compound & symmetry & system & method & remark & result \\
\hline
clean ruthenium (0001) versus OH-terminated amorphous HfO2 (6.7 OH/nm²) & - & initial uptake of tetrakis(tert-butoxo)hafnium after the inhibitor 3-hexyne (100 Pa; a layer with a one-molecule gap in each cell wherever it stays), precursor at 10 Pa & transition-state theory on optB88-vdW//r2SCAN+rVV10 (no better than guessing on published processes) & r2SCAN+rVV10 missed its lab check on sticking probabilities; first steps on ideal surfaces, not a film's selectivity; one patch of a glass that a learned potential made; this approach missed its lab check on selectivity; uptake on Ru(0001) is rough & log10 of the uptake rate on Ru(0001) over that on HfO2 (150 °C) -14.4; log10 of the uptake rate on Ru(0001) over that on HfO2 (250 °C) -13.5; log10 of the uptake rate on Ru(0001) over that on HfO2 (350 °C) -12.8 \\
clean stepped Si(001)-2×1 with rebonded SB steps & - & reaction NH3(g) → NH2* + H* (dissociative adsorption) at two neighbouring rebonded atoms at a step's foot (bare Si and bare Si), 4.73 nm² cell & HSE06-D3(BJ)//r2SCAN+rVV10 & r2SCAN+rVV10 missed its lab check on barriers; its electronic state is in doubt; other bonds change too; the steps were kept buckled, though a level form with spins is lower in some methods & activation barrier (from the adsorbed state) 0.78 eV; transition-state energy (relative to the separated reactants) -0.95 eV; reverse barrier 1.53 eV \\
Si2N• center near the Si3N4/Si(001) interface & - & 1.6 Å into the amorphous Si3N4 from interface 1, total charge 0, reaction: N-H + H′2 → N-H′ + HH′ & r2SCAN+rVV10 & one path at one site in one model; not checked against measurements & energy of the initial state relative to the neutral passivated site alone and H2 in the gas 0.50 eV; energy of the final state relative to the neutral passivated site alone and H2 in the gas 0.50 eV \\
the gas-phase dissociative ionization e⁻ + Rh(NH2)(OAc)2 → Rh(OAc)2⁺ + NH2 + 2 e⁻ & - & - & r2SCAN-D4//ωB97X-D3(BJ) & not checked against measurements; a ground state's spin is unsure & thermochemical threshold energy at 0 K 10.36 eV \\
bare Ge(100), with buckled dimers (p(2×2)) & - & Mo atom (in ClMoO2; bonded to 2 O and Cl, and to 2 Ge of the surface) of the adsorbed product of the step MoO2Cl2 → MoO2Cl* + Cl*, coverage 0.78 per nm² & HSE06 ΔSCF on r2SCAN+rVV10 geometries & not checked against measurements; the product may have lower forms; less sure, as electrons probably drifted into a level that the hole pulls down; less sure for a transition metal in a compound & core-level Mo 3d5/2 binding-energy shift (relative to Mo bonded to 2 O and 2 Cl in gaseous MoO2Cl2) -4.79 eV \\
clean Si(001)-2×1, strained by +1.5% in its plane & - & reaction C (adatom) + Si (top layer) → C (top layer) + Si (adatom) (an adatom's exchange into the top layer), 2.44 nm² cell & RPBE//r2SCAN+rVV10 & not checked against measurements; a bare dimer is flat rather than buckled in some state; on this stretched face a flat dimer may be lower & activation barrier (from the start of the path) 0.76 eV; reverse barrier 1.22 eV; overall barrier (largest rise from any state to a later one) 0.80 eV \\
isolated Cl⁰–Re⁰ atom pair & - & lowest electronic state found, spin-unrestricted & scalar-relativistic r2SCAN & - & net number of unpaired spins (0.3 Å apart) 2; net number of unpaired spins (0.35 Å apart) 2; net number of unpaired spins (0.4 Å apart) 2; net number of unpaired spins (0.45 Å apart) 2; net number of unpaired spins (0.5 Å apart) 2; net number of unpaired spins (0.6 Å apart) 2 \\
InGaZnO4 & P2/m & vacancy of In, Ga and Zn ordered in rows, charge -3, on the In site with 6 O at 2.15 to 2.21 Å, atom: In with 6 O at 2.06 to 2.32 Å, 3.2 Å from the defect & HSE06 ΔSCF on r2SCAN geometries & such values missed their lab check, which had only other elements & core-level In 3d binding-energy shift (relative to the same site in the perfect crystal) -1.23 eV; core-level In 3d binding-energy shift (relative to the mean over In's sites in the perfect crystal) -1.25 eV \\